Simulation summary

With DFT-r2SCAN, we obtain for chalcopyrite silver aluminum selenide a linear thermal expansion coefficient αa at 300 K of 12.9 ppm/°C, a thermal expansion coefficient along the b axis at 300 K of 12.9 ppm/°C and a coefficient of thermal expansion (CTE) in the c direction at 300 K of -6.2 ppm/°C.

With HSE06 + SOC, we obtain for mobile electrons in tetragonal Ag1 Al1 S4 Si1 [I-4, #82] a Seebeck coefficient (1e+18 cm⁻³ doping, 600 K) of -542 uV/K, a Seebeck coefficient (1e+19 cm⁻³ doping, 600 K) of -350 uV/K, a Seebeck coefficient (1e+20 cm⁻³ doping, 600 K) of -198 uV/K and a Seebeck coefficient (1e+21 cm⁻³ doping, 600 K) of -91 uV/K.

Calculations on epsilon-vanadyl phosphate [Cc, #9] (at T = 300 K) with DFT-r2SCAN yield a cutoff frequency for 50% of the phonon heat transport of 72 cm-1 and a cutoff frequency for 90% of the phonon heat transport of 281 cm-1.

Calculations on double perovskite La2FeCrO6 [P21/c, #14] (at T = 600 K) with r2SCAN+U yield a cutoff frequency for 50% of the phonon heat transport of 55 cm-1 and a cutoff frequency for 90% of the phonon heat transport of 236 cm-1.

With DFT-r2SCAN, we obtain for monoclinic Ge2 O6 Ti1 [C2/c, #15] (at T = 300 K) a κL along a of 2.8 W/m·K, a κL,b of 2.6 W/m·K and a c-axis phonon thermal conductivity kph of 5.1 W/m·K.

With HSE06 + SOC, we obtain for holes in HfZr3O8 [I-42m] a Seebeck coefficient (1e+18 cm⁻³ doping, 900 K) of 898 uV/K, a Seebeck coefficient (1e+19 cm⁻³ doping, 900 K) of 700 uV/K, a Seebeck coefficient (1e+20 cm⁻³ doping, 900 K) of 501 uV/K and a Seebeck coefficient (1e+21 cm⁻³ doping, 900 K) of 304 uV/K.

With DFT-HSE06, we obtain for monoclinic F7 H1 K3 Nb1 O1 [C2/c, #15] a high-frequency dielectric constant ε∞ of 2.01, an index of refraction (n) of 1.42, a birefringence of 0.048, a reflectivity below the band gap of 0.030 and an electronic polarizability of 12.5 Å³ per formula unit.

Calculations on AgInSiS4 [I-4] with DFT-r2SCAN (remark: signs depend on the cell's orientation) yield a piezoelectric tensor component e14 of -0.20 C m⁻², a piezoelectric tensor component e15 of -0.11 C m⁻², a piezoelectric tensor component e31 of 0.10 C m⁻² and a piezoelectric tensor component e36 of -0.29 C m⁻².

Calculations on tetragonal Ba2 Cu3 F2 O4 [I4/mmm, #139] (at T = 300 K) with DFT-r2SCAN yield a wavenumber below which modes carry 50% of the heat in a polycrystal with 100 nm grains of 138 cm-1 and a wavenumber below which modes carry 90% of the heat in a polycrystal with 100 nm grains of 452 cm-1.

With DFT-r2SCAN, we obtain for orthorhombic Mg2 O1 Se1 [Pmmn, #59] an ωLO,max of 617 cm-1.

Calculations on monoclinic sodium disilicate [P21/c, #14] (at T = 300 K) with DFT-r2SCAN yield a cutoff frequency for 50% of the phonon heat transport of 66 cm-1 and a cutoff frequency for 90% of the phonon heat transport of 412 cm-1.

Calculations on hexagonal Ba2 Mn2 O1 Sb2 [P63/mmc, #194] with r2SCAN+rVV10 yield a percent expansion of the a axis for 1% volume expansion of 0.29 and a percent expansion of the c axis for 1% volume expansion of 0.43.

Calculations on electrons in Ga2Te5 [I4/m] with HSE06 + SOC yield a Seebeck coefficient (1e+18 cm⁻³ doping, 300 K) of -441 uV/K, a Seebeck coefficient (1e+19 cm⁻³ doping, 300 K) of -252 uV/K, a Seebeck coefficient (1e+20 cm⁻³ doping, 300 K) of -110 uV/K and a Seebeck coefficient (1e+21 cm⁻³ doping, 300 K) of -52 uV/K.

With r2SCAN + SOC, we obtain for mobile electrons in rock-salt barium sulfide a Seebeck coefficient (1e+18 cm⁻³ doping, 600 K) of -593 uV/K, a Seebeck coefficient (1e+19 cm⁻³ doping, 600 K) of -396 uV/K, a Seebeck coefficient (1e+20 cm⁻³ doping, 600 K) of -206 uV/K and a Seebeck coefficient (1e+21 cm⁻³ doping, 600 K) of -65 uV/K.

With DFT-HSE06, we obtain for monoclinic calcium heptafluorotantalate [P21/m, #11] a high-frequency dielectric constant ε∞ of 2.36, an index of refraction (n) of 1.53, a birefringence of 0.026, a reflectivity below the band gap of 0.045 and an electronic polarizability of 8.07 Å³ per formula unit.

Calculations on monoclinic Ba1 O6 W2 [C2/m, #12] (at T = 300 K) with r2SCAN+U yield a median vg (heat carriers, highest-κ direction) of 1.9 km s⁻¹ and a median relaxation time of heat-carrying phonons along the highest-κ direction of 6.1 ps.